Simulation summary

crystal & space group & case & functional & RPA adsorption energy of CO [eV] \\
\hline
Ge1 Ti2 Zr1 & Cmcm & (010) surface & RPA, on RPBE's structures & -1.31 \\